Computed values

Fm-3m Co2FeAl(110) on Pnma GdScO3(001) by r2SCAN+rVV10 → shortest interatomic distance across the interface 1.92 Å, interface dipole potential step ΔV 1.34 eV
L12 ZrAl3 (Pm-3m), partner: Al(001), face: (0 0 1) by r2SCAN+rVV10 → work of adhesion to Al(001) (r2SCAN+rVV10) 3.02 J/m^2, wetting ratio W_ad/2γ with Al(001) (r²SCAN+rVV10) 1.23
cubic NaCl(110)/rhombohedral BaTiO3(11-20) heterojunction, lattice match 2 by r2SCAN+rVV10 with HSE06 band edges → valence band offset (NaCl relative to BaTiO3) -1.83 eV, conduction band offset (NaCl relative to BaTiO3) 1.19 eV
tetragonal K2MgH4(001) with a cubic CaF2(111) overlayer by r2SCAN+rVV10 → ideal work of separation 0.228 J/m^2, shortest interatomic distance across the interface 2.71 Å, interface dipole potential step ΔV 0.311 eV
F-43m InP(100) on Pnnm FeAs2(101) by r2SCAN+rVV10 with HSE06 band edges → valence band offset (InP relative to FeAs2) -0.444 eV, conduction band offset (InP relative to FeAs2) -0.386 eV
rhombohedral tantalum nickel boride Ta8Ni7B6 (R-3) by r2SCAN (remark: the magnetic order is undecided) → net magnetic moment μ 0.1 μB/atom
tetragonal GeO2(100) with an orthorhombic LiB3O5(100) overlayer by r2SCAN+rVV10 → ideal work of separation 0.883 J/m^2, shortest interatomic distance across the interface 1.53 Å, interface dipole potential step ΔV -0.992 eV
rhombohedral Al2O3(0001)/cubic InP(111)A heterojunction, lattice match 2 by r2SCAN+rVV10 with HSE06 band edges → valence band offset (Al2O3 relative to InP) -3.68 eV, conduction band offset (Al2O3 relative to InP) 3.14 eV
cubic BP(111)B/hexagonal AlN(0001)A heterojunction by r2SCAN+rVV10 with HSE06 band edges → valence band offset (BP relative to AlN) 2.84 eV, conduction band offset (BP relative to AlN) -0.857 eV
orthorhombic LiB13C2 (Imma) by DD-r2SCANH → calculated E_gap 3.6 eV
TiSi2(010) (Cmcm) with a hexagonal MoN(10-10) overlayer by r2SCAN+rVV10 → ideal work of separation 3.43 J/m^2, shortest interatomic distance across the interface 2.10 Å, interfacial contact potential 1.02 eV
single-layer Sb2Te3/Pb(111) by r2SCAN+rVV10 with HSE06 band edges (remark: this method failed a lab check: a barrier's change between two contacts, against spectra) → n-type Schottky barrier -0.241 eV, p-type Schottky barrier 0.975 eV
cubic Cu(111)/monoclinic Ga2O3(100) by r2SCAN+rVV10 with HSE06 band edges (remark: this method failed a lab check: a barrier's change between two metals on one substrate) → n-type Schottky barrier 0.560 eV, p-type Schottky barrier 3.61 eV; vs lab value: Cu on Ga2O3 (β): Schottky barrier for electrons = 0.98 eV (6e+16 carriers per cm³, n-type, plain Schottky diode, ideality factor 1.05, I-V)
CdSe/InP interface, pseudomorphic on CdS0.5625Se0.4375(110) by HSE06 + spin-orbit coupling (remark: this method failed a lab check: barrier for electrons) → conduction band offset (InP relative to CdSe) 0.145 eV
P-3m1 La2O3(0001) on Fm-3m CeO2(111) by r2SCAN+rVV10 with HSE06 band edges → valence band offset (La2O3 relative to CeO2) -0.245 eV, conduction band offset (La2O3 relative to CeO2) 1.55 eV
monoclinic V2O5(001) with a monoclinic Co2Al9(101) overlayer by r2SCAN+rVV10 → shortest interatomic distance across the interface 1.76 Å, interface dipole potential step ΔV -3.03 eV